compound  symmetry  case  functional  remark  result
monoclinic gallium oxide  -  (Mg<sub>Ga</sub> + S<sub>O</sub>) complex, charge +1, Ga position with CN 6 and d(Ga–O) = 1.94–2.07 Å, plus O position with CN 3 and d(O–Ga) = 1.84–1.94 Å  r2SCAN  -  Bader effective charge of an individual Ga atom at a distance of 3.9 Å from the defect center 2.00 e; Bader effective charge of an individual Ga atom at a distance of 4.0 Å from the defect center 1.99 e; Bader effective charge of an individual O atom at a distance of 5.3 Å from the defect center -1.28 e; Bader effective charge of an individual O atom at a distance of 5.5 Å from the defect center -1.30 e; Bader effective charge of an individual Ga atom at a distance of 5.6 Å from the defect center 1.95 e; Bader effective charge of an individual O atom at a distance of 6.3 Å from the defect center -1.29 e
Ta<sub>4</sub>N<sub>3</sub>  I4/mmm  Ga hopping between interstitial positions, ordered-vacancy NaCl-type structure  r2SCAN  -  net atomic charge of Ga from Bader analysis, lowest-energy state -1.03 e; m_Ga, lowest-energy state 0 Bohr magnetons; ΔV<sub>rel</sub> (ground state) 14.2 Å3; shortest Ga–Ta interatomic distance in the most stable configuration 2.35 angstrom
interstitial Ga in amorphous Ni<sub>60</sub>Nb<sub>40</sub>  -  geometry-optimized from the largest cavities, site average  r2SCAN  a learned potential made the glass  Bader charge of Ga at the transition state of the easiest hop -0.11 e; QTAIM atomic volume of Ga at the saddle point of the hop with the smallest migration barrier 13.6 Å3; on-site magnetic moment of gallium at the saddle point of the lowest-activation-energy hop 0 Bohr magnetons; minimum Ga–neighbour separation at the saddle point of the most facile hop 2.26 angstrom
gallium arsenide  -  (Ga<sub>As</sub> + O<sub>As</sub>) complex, charge -1, atom: Ga with 4 Ga at 2.34 to 2.41 Å, part of the defect  r2SCAN  -  ground-state partial charge on gallium from Bader analysis -0.06 e; shift in the QTAIM atomic charge of Ga from its value in the defect-free crystal -0.73 e
gallium nitride  -  (Al<sub>Ga</sub> + Li<sub>i</sub>) complex, q = +1  r2SCAN  -  mean Bader charge on 3 Ga atoms at 3.8 Å from the defect centre 1.58 e
zinc-blende GaSb  F-43m  Ga on Sb's site next to a vacancy of Sb, charge -1, atom: Ga with 4 Ga at 2.41 to 2.47 Å, part of the defect  r2SCAN  -  ground-state partial charge on gallium from Bader analysis 0.00 e; shift in the QTAIM atomic charge of Ga from its value in the defect-free crystal -0.31 e